Calculated properties

| Compound | Space group | Theory | Result |
|---|---|---|---|
| Sc4Cr2In3C3 | C2/c | r2SCAN | energy of formation -0.46 eV/atom |
| ZnMg3Ca | P2_1/m | r2SCAN | colour CIELAB (L*) 90; colour CIELAB (a*) 0.00; colour CIELAB (b*) 1; colour CIELAB (C*) 1 |
| SnCa5Te6 | C2/m | r²SCAN+rVV10 shifted to the HSE06 gap | refractive index at long wavelengths 2.69; electronic permittivity 7.22; refractive index at 589 nm 2.97; birefringence at long wavelengths 0.003; birefringence at 589 nm 0.007; onset of direct absorption at 1 per μm 2.85 eV |
| Zn3Co2La3 | Cmcm | r2SCAN | electrons per atom (filled shells, Zn 3d) 9.9; band centre from the Fermi level (filled shells, Zn 3d) -7.27 eV |